When orthorhombic Pd3Te2(010) on t-ZrO2(001) is calculated with r²SCAN+rVV10, the shortest nearest-neighbour distance across the interface is 2.20 Å and the interface dipole potential is 0.174 eV.
We ran r2SCAN meta-GGA on the interface between Y3Si5 and Si(110) and found that its interfacial energy is 0.944 J m⁻².
We ran r²SCAN+rVV10 on B1 NdTe(100) on cubic SrSe(100), fit 2 and found that its shortest nearest-neighbour distance across the interface is 3.33 Å and its interface dipole potential is 0.642 eV.
When an orthorhombic CrB(010) contact on orthorhombic GeS(100) is calculated with r²SCAN+rVV10 with HSE06 band edges (remark: this method failed a lab check: a barrier's change between two metals on one substrate), the Schottky barrier height for electrons is 0.178 eV and the Schottky barrier height for holes is 1.51 eV.
We ran r²SCAN+rVV10 on cubic SrSe(100) on trigonal Ag2BaS2(0001) and found that its work of separation (WoS) is 0.698 J m⁻², its shortest nearest-neighbour distance across the interface is 2.70 Å and its interface dipole potential is -0.740 eV.
When tetragonal KAlF4(001) on tetragonal Ba3SiO5(001) is calculated with r²SCAN+rVV10, the work of separation (WoS) is 1.03 J m⁻², the shortest nearest-neighbour distance across the interface is 2.54 Å and the interface dipole potential is 0.314 eV.
We ran r²SCAN+rVV10 on tetragonal ZnP2(001) on cubic ZnSe(100) and found that its work of separation (WoS) is 0.475 J m⁻², its shortest nearest-neighbour distance across the interface is 2.32 Å and its interface dipole potential is -0.334 eV.
We ran r²SCAN+rVV10 on P63mc ZnO(10-10) on I4/mmm Ba2ZrS4(001) and found that its work of separation (WoS) is 1.46 J m⁻², its shortest nearest-neighbour distance across the interface is 2.32 Å and its interface dipole potential is 1.44 eV.
When orthorhombic V2B3(010) on tetragonal GeO2(110) is calculated with r²SCAN+rVV10, the shortest nearest-neighbour distance across the interface is 2.11 Å and the interface dipole potential is -1.97 eV.
We ran r²SCAN+rVV10 with HSE06 band edges on a M-GdNbO4(110)/anti-K2NiF4-type Ca4P2O(001) junction (remark: 4f levels left out) and found that its valence band offset ΔE_v (positive if lower in Ca4P2O) is -3.79 eV and its conduction band offset ΔE_c (positive if lower in Ca4P2O) is -0.637 eV.
We ran HSE06+SOC on the GaSb–Al0.0625Ga0.9375As0.3125Sb0.6875 heterointerface on a (001) GaSb substrate and found that its conduction band offset ΔE_c (positive if lower in GaSb) is -0.244 eV, its valence band offset ΔE_v (positive if lower in Al0.0625Ga0.9375As0.3125Sb0.6875) is 0.0598 eV, its calculated E_g(GaSb) is 0.589 eV and its calculated E_g(Al0.0625Ga0.9375As0.3125Sb0.6875) is 0.405 eV.
We ran r2SCAN meta-GGA on Sc2B2O [R-3m] and found that its bulk modulus K is 192 GPa.
When MoTa on amorphous Al2O3 is calculated with r²SCAN with HSE06 band edges (remark: a learned potential made the glass; doubtful), the Schottky barrier height for holes is 4.47 eV.
When a hexagonal BN(0001)/orthorhombic Sb2S3(100) junction is calculated with r²SCAN+rVV10 with HSE06 band edges, the valence band offset ΔE_v (positive if lower in Sb2S3) is -1.34 eV and the conduction band offset ΔE_c (positive if lower in Sb2S3) is 2.39 eV.
When Al2PtNd [Cmcm, #63] is calculated with r2SCAN meta-GGA (remark: 4f moments left out), the net spin moment is 0.00 μ_B/atom.
When the interface between Sc and GaP(001) is calculated with r2SCAN meta-GGA, the interfacial energy is -2.97 J m⁻².